Simulation summary

* gaseous Zr(NMe2)3(NiPr2): PBE0-D3(BJ) shortest Zr-N distance (centre to ligand) 2.047 Å, longest Zr-N distance (centre to ligand) 2.054 Å, intrinsic atomic orbital charge on the central Zr 1.36 e, Bader charge on the central Zr 2.38 e
* gaseous Zr(NH2)(NMe2), name: amido(dimethylamido)zirconium: ωB97X-D3(BJ) (remark: a ground state's spin is unsure) shortest Zr-N distance (center to ligand) 2.006 Å, longest Zr-N distance (center to ligand) 2.020 Å, N-Zr-N angle 125 degrees
* gaseous Zr(NH2)3(NMe2)⁻, doublet, anion of: triamido(dimethylamido)zirconium: ωB97X-D3(BJ) (remark: more diffuse functions might bind the anion more; the ion is at best metastable) shortest Zr-N distance (center to ligand) 2.121 Å, longest Zr-N distance (center to ligand) 2.130 Å, smallest N-Zr-N angle 88 degrees, largest N-Zr-N angle 140 degrees
* gaseous Zr(NMe2)4(thf), thf: tetrahydrofuran: PBE0-D3(BJ) shortest Zr-N distance (centre to ligand) 2.067 Å, longest Zr-N distance (centre to ligand) 2.078 Å, Zr-O distance (centre to ligand) 2.491 Å, intrinsic atomic orbital charge on the central Zr 1.39 e, Bader charge on the central Zr 2.44 e
* gaseous Zr(NiPr2)4: PBE0-D3(BJ) shortest Zr-N distance (centre to ligand) 2.074 Å, longest Zr-N distance (centre to ligand) 2.088 Å, intrinsic atomic orbital charge on the central Zr 1.36 e, Bader charge on the central Zr 2.40 e
* gaseous Zr(NEtMe)4: PBE0-D3(BJ) shortest Zr-N distance (centre to ligand) 2.049 Å, longest Zr-N distance (centre to ligand) 2.064 Å, intrinsic atomic orbital charge on the central Zr 1.38 e, Bader charge on the central Zr 2.40 e
* gaseous Zr(NMe2)4⁺, doublet, cation of: tetrakis(dimethylamido)zirconium (TDMAZ): ωB97X-D3(BJ) shortest Zr-N distance (center to ligand) 2.004 Å, longest Zr-N distance (center to ligand) 2.281 Å, smallest N-Zr-N angle 102 degrees, largest N-Zr-N angle 115 degrees
* gaseous Zr(NHMe)4, name: tetrakis(methylamido)zirconium: ωB97X-D3(BJ) shortest Zr-N distance (center to ligand) 2.039 Å, longest Zr-N distance (center to ligand) 2.052 Å, smallest N-Zr-N angle 107 degrees, largest N-Zr-N angle 111 degrees